DFT results

DFT (r2SCAN) run on InGaZnO4 in a low-density amorphous state at 5.24 g/cm³, O atom (bonded to 1 Ga and 2 Zn; 3.24 Å from the defect) at an O vacancy holding one H (charge -1; as H on metal; the missing O was bonded to 1 In, 2 Ga and 1 Zn; nearest metals Zn at 1.6 Å, In at 2.0 Å, Ga at 2.3 Å, In at 3.2 Å and Ga at 3.4 Å) (remark: such values missed their lab check; a learned potential made the glass; it may ionize in a larger cell; metals trap two of the electrons, and in HSE06 such forms are almost never as stable as charge +1) finished: quadrupole coupling C_Q of ¹⁷O = 3.89 MHz, field-gradient asymmetry η = 0.39